Ru₃Ni₃ScP₄ (#6), (100) surface plane by PET-MAD => transition-state energy for splitting CO by a learned potential, which relaxed the structures 1.35 eV, adsorption energy of whole CO by a learned potential, which relaxed the structures -1.98 eV, energy of CO's fragments side by side by a learned potential, which relaxed the structures 0.48 eV